DFT (r2SCAN) predicts that ordered Sn0.5Ge0.25Si0.25P (I-4) has a D_calc of 4.326 g/cm³, a mean distance to the closest neighbouring atom of 2.404 Å, a lattice parameter a of 6.584 Å, a cell length c of 8.182 Å and an average distance from the Sn site to its 4 nearest neighbors of 2.833 Å.
DFT (r2SCAN) predicts that Al5Rh2Ti (P2/m) has a D_calc of 5.514 g/cm³, a mean distance to the closest neighbouring atom of 2.712 Å, a lattice parameter a of 4.649 Å, a unit-cell edge length b of 5.714 Å, a cell length c of 4.649 Å and a β angle of the conventional unit cell of 108.6 °.
DFT-PBEsol predicts that Cd6SSeTe4 (Cm) has a D_calc of 5.629 g/cm³, a mean distance to the closest neighbouring atom of 2.674 Å, a lattice parameter a of 16.91 Å, a unit-cell edge length b of 4.556 Å, a cell length c of 10.27 Å and a β angle of the conventional unit cell of 105.1 °.
DFT (r2SCAN) gives Cu2S4VZn (I-4) a D_calc of 4.184 g/cm³, a mean distance to the closest neighbouring atom of 2.270 Å, a lattice parameter a of 5.303 Å, a cell length c of 10.49 Å and an average distance from the V site to its 4 nearest neighbors of 2.251 Å.
DFT (r2SCAN) gives Nb8Si (I4/mmm) a D_calc of 8.137 g/cm³, a mean distance to the closest neighbouring atom of 2.781 Å, a lattice parameter a of 9.619 Å, a cell length c of 3.402 Å and an average distance from the Nb site to its 12 nearest neighbors of 2.968 Å.
DFT (r2SCAN) predicts that Co3Fe5 (Pmm2) has a D_calc of 8.120 g/cm³, a mean distance to the closest neighbouring atom of 2.448 Å, a lattice parameter a of 2.450 Å, a unit-cell edge length b of 4.282 Å, a cell length c of 8.890 Å and an average distance from the Fe site to its 12 nearest neighbors of 2.566 Å.
DFT-PBEsol gives CoLaZn3 (Pm-3m) a D_calc of 6.955 g/cm³, a mean distance to the closest neighbouring atom of 2.462 Å, a lattice parameter a of 4.548 Å and an average distance from the La site to its 12 nearest neighbors of 3.216 Å.
DFT-PBEsol gives FePt3 (P4/mmm) (remark: not the ground state) a D_calc of 18.75 g/cm³, a mean distance to the closest neighbouring atom of 2.647 Å, a lattice parameter a of 2.724 Å, a cell length c of 7.651 Å and an average distance from the Fe site to its 12 nearest neighbors of 2.656 Å. As measured, FePt3 (isoferroplatinum, Pm-3m) has a density of 18.42 g/cm³ (calculated from X-ray cell).
DFT-PBEsol predicts that Ag3Mn (I4/mmm) (remark: not the ground state) has a D_calc of 9.682 g/cm³, a mean distance to the closest neighbouring atom of 2.830 Å, a lattice parameter a of 4.026 Å, a cell length c of 16.02 Å and an average distance from the Ag site to its 12 nearest neighbors of 2.842 Å.
hybrid DFT (HSE06) predicts that post-aragonite calcium carbonate (Pmmn) has a D_calc of 3.073 g/cm³, a mean distance to the closest neighbouring atom of 1.515 Å, a lattice parameter a of 4.923 Å, a unit-cell edge length b of 5.102 Å, a cell length c of 4.306 Å and an average distance from the Ca site to its 16 nearest neighbors of 2.811 Å. In experiments on CaCO3 (vaterite), the density is 2.645 g/cm³ (298 K).
r²SCAN+D3(BJ) gives ordered SnS0.2Se1.6Te0.2 (P3m1) a D_calc of 5.780 g/cm³, a mean distance to the closest neighbouring atom of 2.715 Å, a lattice parameter a of 3.832 Å, a cell length c of 31.29 Å and an average distance from the Sn site to its 6 nearest neighbors of 2.724 Å.
DFT (r2SCAN) predicts that ordered LaTa0.5Nb0.5O4 (P-1) has a D_calc of 6.823 g/cm³, a mean distance to the closest neighbouring atom of 1.999 Å, a lattice parameter a of 5.310 Å, a unit-cell edge length b of 5.711 Å, a cell length c of 10.98 Å and an average distance from the La site to its 8 nearest neighbors of 2.509 Å.
DFT-PBEsol gives Ta4RhNi (I422) a D_calc of 15.35 g/cm³, a mean distance to the closest neighbouring atom of 2.594 Å, a lattice parameter a of 6.215 Å, a cell length c of 4.959 Å and an average distance from the Ni site to its 10 nearest neighbors of 2.617 Å.
rev-vdW-DF2 predicts that CaGe2P2 (R-3m) has a D_calc of 3.946 g/cm³, a mean distance to the closest neighbouring atom of 2.590 Å, a lattice parameter a of 3.832 Å, a cell length c of 24.54 Å and an average distance from the Ca site to its 6 nearest neighbors of 2.894 Å.
DFT-PBEsol gives Cu4S3Se (P-4m2) a D_calc of 5.081 g/cm³, a mean distance to the closest neighbouring atom of 2.230 Å, a lattice parameter a of 3.670 Å, a cell length c of 10.42 Å and an average distance from the Cu site to its 4 nearest neighbors of 2.251 Å.
r²SCAN+D3(BJ) gives C2H6Te6 (P21/c) a D_calc of 4.397 g/cm³, a mean distance to the closest neighbouring atom of 1.688 Å, a lattice parameter a of 10.18 Å, a unit-cell edge length b of 3.703 Å, a cell length c of 16.29 Å and a β angle of the conventional unit cell of 101.7 °.